Q: What does DFT (r2SCAN) give for CaNiAs (space group I41md)?
A: The volume is 19.0 Å³/atom.

Task: estimate the hybrid DFT (HSE06) result for Sn15TiSr16O48 (space group No. 87).
Answer: formation energy -2.33 eV/atom